{"compound": "In3As2Sb", "space_group": "P3m1", "system": "neutral As vacancy (site 1 of 4), 36-atom cell", "method": "PBEsol", "mean outward displacement of first-shell atoms from the defect site [Å]": -0.364, "maximum host-atom displacement [Å]": 0.551}
{"compound": "CoIrTi2", "space_group": "P4/mmm", "system": "neutral Co vacancy, 32-atom cell", "method": "PBE", "mean outward displacement of first-shell atoms from the defect site [Å]": -0.057, "maximum host-atom displacement [Å]": 0.116}
{"compound": "GaLi2", "space_group": "Cmcm", "system": "neutral Li vacancy (14-fold site), 36-atom cell", "method": "r2SCAN", "mean outward displacement of first-shell atoms from the defect site [Å]": -0.138, "maximum host-atom displacement [Å]": 0.731}
{"compound": "B-Ta2O5", "system": "neutral O vacancy (site 1 of 3), 28-atom cell", "method": "r2SCAN", "mean outward displacement of first-shell atoms from the defect site [Å]": -0.152, "maximum host-atom displacement [Å]": 0.213}
{"compound": "Hf2ZrSe6", "space_group": "P-3m1", "system": "neutral Se vacancy (site 3 of 3), 36-atom cell", "method": "PBE+D3(BJ)", "mean outward displacement of first-shell atoms from the defect site [Å]": 0.054, "maximum host-atom displacement [Å]": 0.055}
{"compound": "PdPtTe2Se2", "space_group": "P3m1", "system": "neutral Te vacancy (site 4 of 4), 36-atom cell", "method": "PBEsol", "mean outward displacement of first-shell atoms from the defect site [Å]": -0.036, "maximum host-atom displacement [Å]": 0.172}
{"compound": "LiSiNO", "space_group": "Pca21", "system": "neutral antisite Li on the Si sublattice, 32-atom cell", "method": "PBE", "mean outward displacement of first-shell atoms from the defect site [Å]": 0.186, "maximum host-atom displacement [Å]": 0.329}
{"compound": "Sn4AuPd6Ag", "space_group": "P-3m1", "system": "neutral Sn vacancy (next to 3 Au and 8 Pd), 36-atom cell", "method": "PBE", "mean outward displacement of first-shell atoms from the defect site [Å]": -0.014, "maximum host-atom displacement [Å]": 0.734}
{"compound": "MgZn2O3", "space_group": "P3m1", "system": "neutral Mg vacancy (site 2 of 2), 36-atom cell", "method": "PBEsol", "mean outward displacement of first-shell atoms from the defect site [Å]": 0.283, "maximum host-atom displacement [Å]": 0.551}
{"compound": "ZrHf5N6", "space_group": "C2/m", "system": "neutral antisite Zr on the Hf sublattice (site 1 of 3), 36-atom cell", "method": "PBEsol", "mean outward displacement of first-shell atoms from the defect site [Å]": 0.037, "maximum host-atom displacement [Å]": 0.040}
{"compound": "ordered Mg0.75Zn0.25Se", "space_group": "R-3m", "system": "neutral Mg vacancy (site 1 of 2), 32-atom cell", "method": "PBEsol", "mean outward displacement of first-shell atoms from the defect site [Å]": 0.031, "maximum host-atom displacement [Å]": 0.077}
{"compound": "wurtzite InN", "space_group": "P63mc", "system": "neutral In vacancy, 36-atom cell", "method": "PBE", "mean outward displacement of first-shell atoms from the defect site [Å]": 0.248, "maximum host-atom displacement [Å]": 0.310}
{"compound": "cubic perovskite TiBaO3", "system": "neutral Ti vacancy, 35-atom cell", "method": "PBEsol", "mean outward displacement of first-shell atoms from the defect site [Å]": 0.205, "maximum host-atom displacement [Å]": 0.208}
{"compound": "Rh3Si2", "space_group": "P-3m1", "system": "neutral Si vacancy, under -1% of biaxial strain in the (0001) plane, 30-atom cell", "method": "PBEsol", "mean outward displacement of first-shell atoms from the defect site [Å]": -0.030, "maximum host-atom displacement [Å]": 0.074}
{"compound": "Ni3V13", "space_group": "P4/mmm", "system": "neutral Ni vacancy (site 1 of 3), 32-atom cell", "method": "PBEsol", "mean outward displacement of first-shell atoms from the defect site [Å]": -0.115, "maximum host-atom displacement [Å]": 0.115}
{"compound": "InAlO3", "space_group": "R3c", "system": "neutral antisite Al on the In sublattice, 40-atom cell", "method": "r2SCAN", "mean outward displacement of first-shell atoms from the defect site [Å]": -0.162, "maximum host-atom displacement [Å]": 0.231}
{"compound": "ZrHfBa2O6", "space_group": "P4/mmm", "system": "neutral O vacancy (next to 2 Zr), 30-atom cell", "method": "PBE", "mean outward displacement of first-shell atoms from the defect site [Å]": 0.020, "maximum host-atom displacement [Å]": 0.062}
{"compound": "AlGaO3", "space_group": "R3m", "system": "neutral Ga vacancy (6-fold site), 40-atom cell", "method": "PBEsol", "mean outward displacement of first-shell atoms from the defect site [Å]": 0.206, "maximum host-atom displacement [Å]": 0.590}
{"compound": "ordered Hf0.25Zr0.75", "space_group": "P-6m2", "system": "neutral antisite Zr on the Hf sublattice, 36-atom cell", "method": "PBEsol", "mean outward displacement of first-shell atoms from the defect site [Å]": 0.010, "maximum host-atom displacement [Å]": 0.011}
{"compound": "Cu3TeS3Cl", "space_group": "R3m", "system": "neutral Cu vacancy, 32-atom cell", "method": "r2SCAN", "mean outward displacement of first-shell atoms from the defect site [Å]": 0.022, "maximum host-atom displacement [Å]": 0.111}
{"compound": "CdHgSe2", "space_group": "P3m1", "system": "neutral Hg-on-Cd antisite, 36-atom cell", "method": "PBE", "mean outward displacement of first-shell atoms from the defect site [Å]": 0.020, "maximum host-atom displacement [Å]": 0.022}
{"compound": "LiPS3", "space_group": "C2/m", "system": "neutral antisite S on the Li sublattice, 30-atom cell", "method": "PBE", "mean outward displacement of first-shell atoms from the defect site [Å]": 0.022, "maximum host-atom displacement [Å]": 0.401}
{"compound": "Sc2MnSe4", "space_group": "Fd-3m", "system": "neutral Se vacancy, 28-atom cell", "method": "PBE", "mean outward displacement of first-shell atoms from the defect site [Å]": 0.781, "maximum host-atom displacement [Å]": 2.006}
{"compound": "SbAs", "space_group": "R3m", "system": "neutral Sb vacancy, 32-atom cell", "method": "r2SCAN", "mean outward displacement of first-shell atoms from the defect site [Å]": -0.014, "maximum host-atom displacement [Å]": 0.142}
{"compound": "Ag2Li", "space_group": "P-3m1", "system": "neutral antisite Li on the Ag sublattice, 27-atom cell", "method": "PBE", "mean outward displacement of first-shell atoms from the defect site [Å]": -0.009, "maximum host-atom displacement [Å]": 0.029}
{"compound": "ordered AlSb0.5P0.5", "space_group": "P-4m2", "system": "neutral Sb vacancy, 32-atom cell", "method": "PBE", "mean outward displacement of first-shell atoms from the defect site [Å]": -0.430, "maximum host-atom displacement [Å]": 0.648}
{"compound": "CuGaS2", "space_group": "R-3m", "system": "neutral Ga vacancy, 28-atom cell", "method": "r2SCAN", "mean outward displacement of first-shell atoms from the defect site [Å]": 0.222, "maximum host-atom displacement [Å]": 0.233}
{"compound": "Ga2AlP2As", "space_group": "P3m1", "system": "neutral Al vacancy, 24-atom cell", "method": "LDA", "mean outward displacement of first-shell atoms from the defect site [Å]": -0.252, "maximum host-atom displacement [Å]": 0.276}
{"compound": "Ga2InAlO6", "space_group": "R3", "system": "neutral antisite In on the Al sublattice, 40-atom cell", "method": "r2SCAN", "mean outward displacement of first-shell atoms from the defect site [Å]": 0.166, "maximum host-atom displacement [Å]": 0.225}
{"compound": "AlGa5As6", "space_group": "Pm", "system": "neutral Ga vacancy (site 1 of 5), 24-atom cell", "method": "r2SCAN", "mean outward displacement of first-shell atoms from the defect site [Å]": -0.118, "maximum host-atom displacement [Å]": 0.173}
{"compound": "AlIn2Sc3N6", "space_group": "P3m1", "system": "neutral N vacancy (site 4 of 6), 36-atom cell", "method": "PBE", "mean outward displacement of first-shell atoms from the defect site [Å]": 0.125, "maximum host-atom displacement [Å]": 0.201}
{"compound": "Si4CGe3", "space_group": "Pm", "system": "neutral C vacancy (site 2 of 2), 32-atom cell", "method": "PBE", "mean outward displacement of first-shell atoms from the defect site [Å]": 0.007, "maximum host-atom displacement [Å]": 0.386}